Calculated properties

insertion reaction B(CH$_3$)$_3$ + GeH$_2$ → CH$_3$B(CH$_3$)GeH$_2$CH$_3$ in the gas phase / ωB97X-D3(BJ) / B Hirshfeld charge (product): 0.12 e / Ge Hirshfeld charge (product): 0.21 e